We ran r2SCAN+rVV10 on a CuPd(110)/quartz-structured SiO$_2$(0001) stack (remark: this method failed a lab check: a work of adhesion's change between two substrates) and found that its ideal work of separation is 0.39 J m⁻², its work of adhesion W$_{ad}$ (at most 2γ_metal) is 0.39 J m⁻² and its contact angle is 143 deg. When the ZrRu/Cd$_2$SeTe(110) interface is calculated with r²SCAN, the γ$_{int}$ is 0.60 J m⁻². When the K2PtCl4(100)/Ag2BaSnS4(010) interface is calculated with r2SCAN+rVV10, the ideal work of separation is 0.20 J m⁻², the d$_{min}$ (film–substrate) is 3.33 Å and the interface dipole Δ is -0.70 eV. When the Ti$_3$Fe–a-ZrO$_2$ interface is calculated with r²SCAN (remark: a learned potential made the glass; this method failed a lab check: effective work function on HfO₂), the effective gate work function φ$_m$,eff is 3.727 eV. We ran r2SCAN+rVV10 on VNi$_3$(001) grown on PbClF(001) (remark: this method failed a lab check: work of separation) and found that its ideal work of separation is 1.04 J m⁻². When P63mc InN(0001)A on Pnma Cd2GeAs4(100) is calculated with r2SCAN+rVV10, the ideal work of separation is 1.66 J m⁻² and the d$_{min}$ (film–substrate) is 1.78 Å. We ran r2SCAN+rVV10 on P63mc AlN(10-10) on P2/c ZnWO4(010) and found that its ideal work of separation is 2.12 J m⁻², its d$_{min}$ (film–substrate) is 1.83 Å and its interface dipole Δ is 0.47 eV. When PdHg(101) grown on PtO$_2$(110) is calculated with r2SCAN+rVV10 (remark: this method failed a lab check: work of separation), the ideal work of separation is 1.90 J m⁻². We ran r²SCAN on the In$_{0.5}$Al$_{0.5}$As/In$_{0.5}$Ga$_{0.5}$As(001) heterostructure with an interfacial As atom replaced by P (2D concentration of 1.44×10¹⁴ atoms per cm²) and found that its segregation energy E$_{seg}$ from the In$_{0.5}$Ga$_{0.5}$As interior is -0.06 eV, its segregation energy E$_{seg}$ from the In$_{0.5}$Al$_{0.5}$As interior is 0.00 eV, its dopant energy in bulk In$_{0.5}$Al$_{0.5}$As relative to bulk In$_{0.5}$Ga$_{0.5}$As is -0.06 eV and its shift of the VBO and CBO (In$_{0.5}$Al$_{0.5}$As − In$_{0.5}$Ga$_{0.5}$As) is 0.00 eV. We ran r2SCAN+rVV10 with HSE06 band edges on cubic CdSe(110)/InP(110) (remark: this method missed its lab check) and found that its band offset CBM(CdSe) − CBM(InP) is -0.43 eV. We ran r2SCAN+rVV10 on ThRh$_3$(110) grown on HgCdO$_2$(11$\bar{1}$) and found that its d$_{min}$ (film–substrate) is 2.11 Å and its interface dipole Δ is -0.97 eV. When amorphous Si0.7Ta0.3O1.31N0.56 on GaN is calculated with r2SCAN with hybrid band edges (remark: a learned potential made the glass), the hole barrier height is 0.478 eV. When the interface of InP with GaAs$_{0.4375}$Sb$_{0.5625}$, coherently strained to (001)-oriented InP is calculated with HSE06 + spin-orbit coupling, the band offset CBM(GaAs$_{0.4375}$Sb$_{0.5625}$) − CBM(InP) is 0.180 eV, the band offset VBM(InP) − VBM(GaAs$_{0.4375}$Sb$_{0.5625}$) is -0.872 eV, the calculated energy gap of InP is 1.384 eV and the calculated energy gap of GaAs$_{0.4375}$Sb$_{0.5625}$ is 0.693 eV. We ran r2SCAN+rVV10 with HSE06 band edges on MgNb$_2$O$_6$(100)/MoSe$_2$(0001) and found that its band offset VBM(MgNb$_2$O$_6$) − VBM(MoSe$_2$) is -0.94 eV and its band offset CBM(MgNb$_2$O$_6$) − CBM(MoSe$_2$) is 2.84 eV. When the Mg/AlN(000$\bar{1}$) interface is calculated with r2SCAN with HSE06 band edges (remark: this method failed its lab check), the barrier height Φ$_{Bn}$ is 1.34 eV and the barrier height Φ$_{Bp}$ is 4.27 eV. In the lab, Mg on AlN shows a Schottky barrier for electrons of 1.64 eV (film, counter-electrode). We ran HSE06 + spin-orbit coupling on the interface of InP with In$_{0.0625}$Ga$_{0.9375}$As$_{0.4375}$Sb$_{0.5625}$, coherently strained to (001)-oriented InP and found that its band offset CBM(In$_{0.0625}$Ga$_{0.9375}$As$_{0.4375}$Sb$_{0.5625}$) − CBM(InP) is 0.139 eV, its band offset VBM(InP) − VBM(In$_{0.0625}$Ga$_{0.9375}$As$_{0.4375}$Sb$_{0.5625}$) is -0.880 eV, its calculated energy gap of InP is 1.384 eV and its calculated energy gap of In$_{0.0625}$Ga$_{0.9375}$As$_{0.4375}$Sb$_{0.5625}$ is 0.643 eV.